First-principles data

According to r²SCAN, Tl4Zn3F10 [I4/mmm] has a density-of-states mass of conduction electrons of 1.9 m₀, a N$_{c}$ at 300 K of 6.6e+19 per cm³, a ΔE to next CB of 0.02 eV, a hole effective mass m$_{h}$* of 2.1 m₀, a m*$_{DOS}$,h of 4.4 m₀ and a N$_{v}$ at 300 K of 2.3e+20 per cm³. At the r²SCAN level, AsBe$_{2}$PSr [I4mm, tetragonal] shows a density-of-states mass of conduction electrons of 0.89 m₀, a N$_{c}$ at 300 K of 2.1e+19 per cm³, a ΔE to next CB of 0.08 eV, a hole effective mass m$_{h}$* of 0.37 m₀, a m*$_{DOS}$,h of 1.3 m₀ and a N$_{v}$ at 300 K of 3.5e+19 per cm³. At the r²SCAN level, TlCu2NbS4 [Ama2] shows a density-of-states mass of conduction electrons of 3.1 m₀, a N$_{c}$ at 300 K of 1.4e+20 per cm³, a ΔE to next CB of 0.00 eV, a hole effective mass m$_{h}$* of 1.7 m₀, a m*$_{DOS}$,h of 2.5 m₀ and a N$_{v}$ at 300 K of 9.7e+19 per cm³. At the r²SCAN+rVV10 level, cobalt diperchlorate [R$\bar{3}$, rhombohedral] shows a density-of-states mass of conduction electrons of 12 m₀, a N$_{c}$ at 300 K of 9.9e+20 per cm³, a spacing of the two lowest conduction bands in the spin channel of the CBM of 1.09 eV, an energy distance to the bottom of the conduction band of opposite spin of 2.90 eV, a hole effective mass m$_{h}$* of 11 m₀ and a m*$_{DOS}$,h of 13 m₀. According to r²SCAN, AcFeLaN$_{3}$ [P2$_{1}$/m, monoclinic] has a density-of-states mass of conduction electrons of 1.5 m₀, a N$_{c}$ at 300 K of 4.6e+19 per cm³, a spacing of the two lowest conduction bands in the spin channel of the CBM of 0.00 eV, a hole effective mass m$_{h}$* of 2.1 m₀, a m*$_{DOS}$,h of 2.3 m₀ and a N$_{v}$ at 300 K of 8.8e+19 per cm³. According to r²SCAN+U, CdCl$_{8}$Na$_{2}$U [P2/m, monoclinic] has a density-of-states mass of conduction electrons of 9.9 m₀, a N$_{c}$ at 300 K of 7.8e+20 per cm³, a spacing of the two lowest conduction bands in the spin channel of the CBM of 0.00 eV, an energy distance to the bottom of the conduction band of opposite spin of 0.93 eV, a hole effective mass m$_{h}$* of 31 m₀ and a m*$_{DOS}$,h of 11 m₀. At the r²SCAN+rVV10 level, HfSe$_{4}$Sr$_{2}$ [Pbam, orthorhombic] shows a density-of-states mass of conduction electrons of 0.99 m₀, a N$_{c}$ at 300 K of 2.5e+19 per cm³, a ΔE to next CB of 0.00 eV, a hole effective mass m$_{h}$* of 0.65 m₀, a m*$_{DOS}$,h of 0.64 m₀ and a N$_{v}$ at 300 K of 1.3e+19 per cm³. At the r²SCAN+rVV10 level, TlCa2AcSe4 [P2/m] shows a density-of-states mass of conduction electrons of 0.84 m₀, a N$_{c}$ at 300 K of 1.9e+19 per cm³, a ΔE to next CB of 1.58 eV, a hole effective mass m$_{h}$* of 0.65 m₀, a m*$_{DOS}$,h of 1.3 m₀ and a N$_{v}$ at 300 K of 3.6e+19 per cm³. According to r²SCAN+rVV10, C$_{16}$H$_{13}$N$_{3}$S [P$\bar{1}$, triclinic] has a density-of-states mass of conduction electrons of 4.9 m₀, a N$_{c}$ at 300 K of 2.7e+20 per cm³, a ΔE to next CB of 0.06 eV, a hole effective mass m$_{h}$* of 11 m₀, a m*$_{DOS}$,h of 9.0 m₀ and a N$_{v}$ at 300 K of 6.7e+20 per cm³. At the r²SCAN+U level, Fe6OF11 [P1] shows a density-of-states mass of conduction electrons of 21 m₀, a N$_{c}$ at 300 K of 2.4e+21 per cm³, a spacing of the two lowest conduction bands in the spin channel of the CBM of 0.08 eV, an energy distance to the bottom of the conduction band of opposite spin of 1.68 eV, a m*$_{DOS}$,h of 25 m₀ and a N$_{v}$ at 300 K of 3.2e+21 per cm³. At the r²SCAN level, GdDyZn2As2O2 [P4mm] shows a density-of-states mass of conduction electrons of 0.59 m₀, a N$_{c}$ at 300 K of 1.1e+19 per cm³, a spacing of the two lowest conduction bands in the spin channel of the CBM of 0.01 eV, a hole effective mass m$_{h}$* of 0.40 m₀, a m*$_{DOS}$,h of 2.5 m₀ and a N$_{v}$ at 300 K of 1e+20 per cm³. At the r²SCAN level, Cs3Ba4(CO3)3F5 [P63mc] shows a density-of-states mass of conduction electrons of 1.6 m₀, a N$_{c}$ at 300 K of 4.9e+19 per cm³, a ΔE to next CB of 0.11 eV, a m*$_{DOS}$,h of 29 m₀, a N$_{v}$ at 300 K of 4e+21 per cm³ and an energy separation ΔE to the next valence band of 0.00 eV. According to r²SCAN+rVV10, CsK2MgBr5 [Immm] has a density-of-states mass of conduction electrons of 0.37 m₀, a N$_{c}$ at 300 K of 5.7e+18 per cm³, a ΔE to next CB of 1.35 eV, a hole effective mass m$_{h}$* of 2.0 m₀, a m*$_{DOS}$,h of 7.4 m₀ and a N$_{v}$ at 300 K of 5.1e+20 per cm³. At the r²SCAN+rVV10 level, C$_{11}$H$_{18}$Cl$_{3}$N$_{3}$O$_{3}$ [Pc, monoclinic] shows a density-of-states mass of conduction electrons of 9.6 m₀, a N$_{c}$ at 300 K of 7.5e+20 per cm³, a ΔE to next CB of 0.00 eV, a hole effective mass m$_{h}$* of 12 m₀, a m*$_{DOS}$,h of 12 m₀ and a N$_{v}$ at 300 K of 1e+21 per cm³. At the r²SCAN+U level, CrNaO$_{8}$S$_{2}$ [P$\bar{3}$, trigonal] shows a density-of-states mass of conduction electrons of 25 m₀, a N$_{c}$ at 300 K of 3.1e+21 per cm³, a spacing of the two lowest conduction bands in the spin channel of the CBM of 0.00 eV, an energy distance to the bottom of the conduction band of opposite spin of 0.76 eV, a hole effective mass m$_{h}$* of 9.5 m₀ and a m*$_{DOS}$,h of 9.5 m₀. According to r²SCAN, Al$_{2}$As$_{4}$Ca$_{3}$ [Pnnm, orthorhombic] has a density-of-states mass of conduction electrons of 0.67 m₀, a N$_{c}$ at 300 K of 1.4e+19 per cm³, a ΔE to next CB of 0.01 eV, a hole effective mass m$_{h}$* of 0.48 m₀, a m*$_{DOS}$,h of 0.75 m₀ and a N$_{v}$ at 300 K of 1.6e+19 per cm³. According to r²SCAN+U, F$_{6}$Fr$_{3}$Mo [Fm$\bar{3}$m, cubic] has a density-of-states mass of conduction electrons of 0.25 m₀, a N$_{c}$ at 300 K of 3.2e+18 per cm³, a spacing of the two lowest conduction bands in the spin channel of the CBM of 1.52 eV, an energy distance to the bottom of the conduction band of opposite spin of 0.11 eV, a hole effective mass m$_{h}$* of 45 m₀ and a m*$_{DOS}$,h of 35 m₀. At the r²SCAN level, In$_{2}$O$_{6}$ScY [R3, rhombohedral] shows a density-of-states mass of conduction electrons of 0.40 m₀, a N$_{c}$ at 300 K of 6.3e+18 per cm³, a ΔE to next CB of 2.26 eV, a hole effective mass m$_{h}$* of 3.3 m₀, a m*$_{DOS}$,h of 14 m₀ and a N$_{v}$ at 300 K of 1.3e+21 per cm³. According to r²SCAN, O$_{12}$Os$_{3}$Rb$_{2}$Ta [R$\bar{3}$m, rhombohedral] has a density-of-states mass of conduction electrons of 12 m₀, a N$_{c}$ at 300 K of 1.1e+21 per cm³, a spacing of the two lowest conduction bands in the spin channel of the CBM of 0.04 eV, a hole effective mass m$_{h}$* of 3.4 m₀, a m*$_{DOS}$,h of 7.0 m₀ and a N$_{v}$ at 300 K of 4.7e+20 per cm³. According to r²SCAN, Cu$_{2}$GaLaO$_{7}$Sr$_{2}$ [Ima2, orthorhombic] has a density-of-states mass of conduction electrons of 1.9 m₀, a N$_{c}$ at 300 K of 6.4e+19 per cm³, a spacing of the two lowest conduction bands in the spin channel of the CBM of 0.01 eV, a hole effective mass m$_{h}$* of 0.63 m₀, a m*$_{DOS}$,h of 2.2 m₀ and a N$_{v}$ at 300 K of 8.2e+19 per cm³. At the r²SCAN+U level, F$_{2}$Li$_{3}$O$_{4}$V$_{2}$ [P2$_{1}$/m, monoclinic] shows a density-of-states mass of conduction electrons of 9.9 m₀, a N$_{c}$ at 300 K of 7.8e+20 per cm³, a spacing of the two lowest conduction bands in the spin channel of the CBM of 0.00 eV, an energy distance to the bottom of the conduction band of opposite spin of 0.70 eV, a hole effective mass m$_{h}$* of 2.3 m₀ and a m*$_{DOS}$,h of 2.7 m₀. At the r²SCAN level, AgCrS$_{4}$Zr [Imma, orthorhombic] shows a density-of-states mass of conduction electrons of 0.57 m₀, a N$_{c}$ at 300 K of 1.1e+19 per cm³, a spacing of the two lowest conduction bands in the spin channel of the CBM of 0.02 eV, a hole effective mass m$_{h}$* of 0.98 m₀, a m*$_{DOS}$,h of 1.3 m₀ and a N$_{v}$ at 300 K of 3.9e+19 per cm³. At the r²SCAN+U level, F$_{4}$LiMn [I4$_{1}$md, tetragonal] shows a density-of-states mass of conduction electrons of 17 m₀, a N$_{c}$ at 300 K of 1.7e+21 per cm³, a spacing of the two lowest conduction bands in the spin channel of the CBM of 0.00 eV, an energy distance to the bottom of the conduction band of opposite spin of 1.90 eV, a hole effective mass m$_{h}$* of 3.9 m₀ and a m*$_{DOS}$,h of 2.5 m₀. At the r²SCAN+rVV10 level, Ba(C$_{2}$H$_{2}$O$_{4}$)(C$_{2}$O$_{4}$)·2H$_{2}$O [C2/c, monoclinic] shows a density-of-states mass of conduction electrons of 16 m₀, a N$_{c}$ at 300 K of 1.6e+21 per cm³, a ΔE to next CB of 0.00 eV, a hole effective mass m$_{h}$* of 16 m₀, a m*$_{DOS}$,h of 15 m₀ and a N$_{v}$ at 300 K of 1.5e+21 per cm³.